Task: estimate the rVV10 result for GeSiP2 (P3m1) (at 2 GPa).
Answer: a 3.586 angstrom, lattice constant c 8.054 angstrom, ρ_calc 3.012 g/cc, mean nearest-neighbor separation 2.307 angstrom, d_min(P–first shell) 2.264 angstrom and distance from phosphorus to the furthest atom in its first coordination sphere 2.404 angstrom

Q: What does PBE give for Ni₃Sn₄ (#12) ((001) in-plane biaxial strain of +1.5%)?
A: The distance from tin to the furthest atom in its first coordination sphere is 3.016 angstrom and the lattice strain perpendicular to the (001) planes is -1.276 %.